Relaxed structures from a DFT study of Fe on Si's site in SiC (P63mc)

They can include metastable forms and reference structures, such as a clean host or a free molecule. Learned potentials proposed many of the starting structures, and made any amorphous part.

A periodic cell (C80FeSi79, net moment 4 μB), relaxed in HSE06:
160
Lattice="-6.1558 10.6622 0 7.6948 -2.6655 -10.0772 -12.3116 -5.3311 0" pbc="T T T"
Si 1.539 -2.665 -10.076
Si -4.621 2.672 -10.069
Si -1.534 2.671 -10.068
Si -3.078 5.33 -10.062
Si 0.004 5.327 -10.075
C -6.157 -5.332 -8.193
C -3.076 -5.333 -8.193
C -7.696 -2.665 -8.193
C -4.616 -2.666 -8.193
C -1.537 -2.665 -8.192
C 1.539 -2.665 -8.188
C 4.617 -2.667 -8.191
C -9.234 0 -8.189
C -6.158 0 -8.191
C -3.077 0.002 -8.191
C 0.001 0 -8.189
C 3.076 0 -8.193
C -10.774 2.666 -8.189
C -7.697 2.662 -8.191
C -4.625 2.662 -8.177
C -1.531 2.662 -8.176
C 1.541 2.665 -8.187
C -6.154 5.331 -8.191
C -3.077 5.34 -8.174
C 0.001 5.331 -8.186
Si -4.617 -6.219 -7.56
Si -6.159 -3.554 -7.568
Si -3.074 -3.555 -7.567
Si 0.001 -3.555 -7.559
Si -7.696 -0.889 -7.56
Si -4.617 -0.887 -7.568
Si -1.538 -0.888 -7.56
Si 1.538 -0.889 -7.559
Si 4.613 -0.89 -7.566
Si -9.235 1.778 -7.558
Si -6.159 1.775 -7.554
Si -3.077 1.778 -7.557
Si 0.003 1.776 -7.552
Si 3.078 1.776 -7.56
Si -7.691 4.439 -7.565
Si -4.616 4.442 -7.555
Si -1.538 4.442 -7.554
Si 1.54 4.442 -7.557
Si -3.078 7.111 -7.551
Si 0 7.109 -7.557
C -7.704 -6.222 -5.679
C -9.235 -3.555 -5.664
C -6.162 -3.554 -5.676
C -3.072 -3.556 -5.674
C -10.773 -0.888 -5.662
C -7.697 -0.889 -5.664
C -4.617 -0.886 -5.672
C -1.539 -0.89 -5.665
C 1.536 -0.889 -5.664
C -12.312 1.779 -5.662
C -9.235 1.779 -5.663
C -6.157 1.772 -5.659
C -3.077 1.774 -5.661
C 0.002 1.775 -5.659
C -10.773 4.446 -5.666
C -7.685 4.437 -5.678
C -4.613 4.44 -5.661
C -1.537 4.442 -5.66
C -6.154 7.106 -5.664
C -3.078 7.11 -5.658
Si -6.166 -5.331 -5.054
Si -4.618 -2.675 -5.079
Si -9.223 5.328 -5.05
Si -7.698 -2.665 -5.043
Si -1.537 -2.667 -5.042
Si -12.311 0.002 -5.039
Si -9.235 0.002 -5.04
Si -6.158 -0.004 -5.042
Si -3.077 -0.004 -5.043
Si -0.001 -0.001 -5.039
Si 3.074 -0.001 -5.041
Si -10.773 2.671 -5.04
Si -7.694 2.666 -5.041
Si -4.616 2.663 -5.039
Si -1.538 2.664 -5.039
Si 1.539 2.666 -5.039
Si -6.152 5.328 -5.04
Si -3.076 5.331 -5.038
Si -4.617 7.997 -5.039
Si -1.54 8 -5.041
C -9.256 -5.329 -3.152
C -10.777 -2.664 -3.15
C -7.708 -2.664 -3.152
C -4.622 -2.591 -3.198
C -12.309 0.003 -3.15
C -9.236 0.004 -3.15
C -6.156 -0.004 -3.151
C -3.081 -0.006 -3.152
C -13.853 2.668 -3.151
C -7.689 2.662 -3.151
C -1.54 2.664 -3.15
C -12.398 5.322 -3.193
C -9.145 5.313 -3.19
C -6.132 5.33 -3.15
C -7.684 7.993 -3.151
C -0.006 -0.001 -3.15
C -10.772 2.676 -3.149
C -4.614 2.66 -3.15
C -3.07 5.33 -3.15
C -4.615 7.996 -3.15
Si -10.784 -4.441 -2.52
Si -7.718 -4.443 -2.52
Si -12.313 -1.775 -2.52
Si -9.243 -1.773 -2.519
Si -6.184 -1.781 -2.506
Si -3.053 -1.785 -2.506
Si -13.847 0.89 -2.519
Si -10.773 0.896 -2.52
Si -7.698 0.889 -2.517
Si -4.618 0.884 -2.517
Si -1.539 0.887 -2.518
Si -15.392 3.558 -2.52
Si -12.313 3.563 -2.517
Si -9.228 3.561 -2.517
Si -6.15 3.554 -2.52
Si -3.077 3.553 -2.52
Fe -10.771 6.208 -2.515
Si -7.672 6.214 -2.519
Si -4.606 6.219 -2.519
Si -6.15 8.885 -2.518
C -10.776 -4.442 -0.625
C -12.312 -1.776 -0.626
C -9.235 -1.775 -0.625
C -6.157 -1.779 -0.621
C -13.849 0.89 -0.626
C -10.772 0.893 -0.626
C -7.694 0.889 -0.625
C -4.617 0.886 -0.624
C -1.54 0.888 -0.625
C -15.391 3.555 -0.626
C -12.313 3.56 -0.623
C -9.231 3.558 -0.623
C -6.154 3.554 -0.625
C -3.078 3.554 -0.626
C -13.857 6.22 -0.624
C -7.688 6.219 -0.623
C -4.614 6.22 -0.625
C -9.232 8.882 -0.62
C -6.155 8.885 -0.624
C -10.771 6.222 -0.537
Si -10.774 -2.665 -0.003
Si -7.697 -2.667 0
Si -12.311 0.002 -0.005
Si -9.234 0.002 -0.003
Si -3.078 -0.002 0
Si -0.001 0 0
Si -13.851 2.668 -0.003
Si -10.772 2.672 -0.004
Si -7.694 2.668 -0.001
Si -4.617 2.666 -0.003
Si -1.539 2.666 -0.004
Si -15.392 5.33 -0.002
Si -6.152 5.331 0
Si -3.077 5.332 -0.004
Si -4.616 7.996 -0.001

A periodic cell (C80FeSi79, charge -2, net moment 4 μB), relaxed in HSE06:
160
Lattice="-6.1558 10.6622 0 7.6948 -2.6655 -10.0772 -12.3116 -5.3311 0" pbc="T T T"
Si -4.593 2.674 -10.074
Si -1.553 2.674 -10.066
Si -3.073 5.304 -10.074
C -6.156 -5.33 -8.192
C -3.076 -5.331 -8.192
C -7.694 -2.667 -8.191
C -4.616 -2.663 -8.193
C -1.539 -2.665 -8.191
C 1.54 -2.665 -8.189
C 4.616 -2.667 -8.195
C -9.235 0 -8.19
C -6.161 0.001 -8.197
C -3.075 0.005 -8.198
C 0.002 0 -8.188
C 3.074 0.001 -8.196
C -10.774 2.666 -8.19
C -7.698 2.662 -8.195
C -4.633 2.656 -8.168
C -1.52 2.657 -8.163
C 1.542 2.664 -8.187
C -6.152 5.331 -8.197
C -3.077 5.348 -8.167
C 0 5.331 -8.19
Si -6.153 -3.553 -7.551
Si -3.078 -3.554 -7.551
Si 0 -3.557 -7.56
Si -7.693 -0.889 -7.558
Si -4.616 -0.878 -7.567
Si -1.541 -0.887 -7.56
Si 1.537 -0.89 -7.559
Si 4.611 -0.892 -7.566
Si -9.234 1.779 -7.558
Si -6.159 1.776 -7.551
Si -3.078 1.782 -7.558
Si 3.08 1.776 -7.558
Si -7.688 4.44 -7.564
Si -4.613 4.44 -7.559
Si -1.542 4.442 -7.557
Si 1.537 4.442 -7.559
Si -0.002 7.108 -7.559
Si -4.616 -6.217 -7.55
Si 0.004 1.775 -7.547
Si -3.078 7.11 -7.55
C -7.71 -6.226 -5.69
C -9.233 -3.555 -5.664
C -6.156 -3.553 -5.668
C -3.079 -3.554 -5.666
C -10.772 -0.888 -5.663
C -7.696 -0.889 -5.664
C -4.618 -0.871 -5.692
C -1.542 -0.888 -5.665
C 1.533 -0.889 -5.664
C -12.313 1.779 -5.664
C -9.235 1.778 -5.663
C -6.161 1.775 -5.659
C -3.075 1.78 -5.661
C 0.006 1.774 -5.653
C -10.773 4.445 -5.664
C -7.684 4.437 -5.685
C -4.614 4.442 -5.662
C -1.535 4.445 -5.658
C -6.157 7.107 -5.665
C -3.081 7.111 -5.656
Si -6.17 -5.337 -5.022
Si -10.768 -2.667 -5.035
Si -7.687 -2.67 -5.033
Si -1.547 -2.67 -5.035
Si -4.617 -2.65 -5.024
Si -12.31 0.005 -5.038
Si -9.231 0.002 -5.038
Si -6.153 0 -5.035
Si -3.083 0.002 -5.038
Si -0.004 -0.003 -5.035
Si 3.077 -0.004 -5.038
Si -10.773 2.677 -5.033
Si -7.694 2.67 -5.034
Si -4.619 2.664 -5.041
Si -1.537 2.667 -5.039
Si -9.224 5.328 -5.013
Si -6.156 5.327 -5.037
Si -3.077 5.331 -5.039
Si -4.621 7.996 -5.037
Si -1.543 8.002 -5.036
C -9.267 -5.329 -3.151
C -4.622 -2.524 -3.207
C -3.067 0.021 -3.15
C -4.614 2.665 -3.151
C -12.443 5.265 -3.205
C -9.108 5.263 -3.193
C -7.697 7.996 -3.151
C -10.773 -2.664 -3.148
C -7.697 -2.666 -3.15
C -12.306 0.003 -3.149
C -9.235 0.001 -3.149
C -6.17 0.014 -3.149
C -0.011 0 -3.148
C -13.862 2.644 -3.149
C -7.687 2.648 -3.147
C -10.773 2.67 -3.15
C -1.532 2.674 -3.148
C -6.125 5.333 -3.149
C -3.07 5.325 -3.149
C -4.621 7.996 -3.149
Si -7.693 -4.462 -2.533
Si -10.784 -4.445 -2.522
Si -12.307 -1.771 -2.52
Si -9.225 -1.779 -2.522
Si -6.134 -1.776 -2.533
Si -3.103 -1.779 -2.535
Si -13.851 0.885 -2.522
Si -10.769 0.901 -2.522
Si -7.691 0.891 -2.523
Si -4.62 0.884 -2.526
Si -1.543 0.895 -2.522
Si -15.391 3.555 -2.527
Si -12.324 3.577 -2.534
Si -9.22 3.574 -2.532
Si -6.158 3.555 -2.526
Si -3.078 3.552 -2.522
Fe -10.776 6.221 -2.516
Si -7.699 6.201 -2.532
Si -4.608 6.216 -2.522
Si -6.167 8.88 -2.522
C -10.775 -4.442 -0.625
C -12.31 -1.775 -0.625
C -9.232 -1.777 -0.626
C -6.149 -1.779 -0.627
C -13.85 0.887 -0.625
C -10.771 0.89 -0.626
C -7.693 0.887 -0.623
C -4.617 0.888 -0.627
C -1.54 0.89 -0.625
C -15.391 3.554 -0.63
C -12.314 3.555 -0.629
C -9.228 3.555 -0.626
C -6.155 3.554 -0.627
C -3.078 3.553 -0.626
C -13.849 6.215 -0.627
C -7.69 6.216 -0.624
C -4.613 6.219 -0.624
C -9.235 8.885 -0.629
C -6.157 8.885 -0.624
C -10.764 6.214 -0.467
Si -10.77 -2.665 -0.002
Si -7.683 -2.671 -0.014
Si -12.308 0.003 -0.002
Si -9.232 0 -0.004
Si -6.154 -0.01 -0.006
Si -3.08 -0.01 -0.008
Si -0.001 -0.001 -0.002
Si -13.846 2.672 -0.009
Si -10.77 2.678 -0.014
Si -7.7 2.668 -0.005
Si -4.62 2.664 -0.007
Si -1.538 2.665 -0.001
Si -15.382 5.332 -0.007
Si -6.161 5.333 -0.005
Si -3.076 5.332 -0.002
Si -7.703 7.991 -0.011
Si -4.617 7.998 -0.004
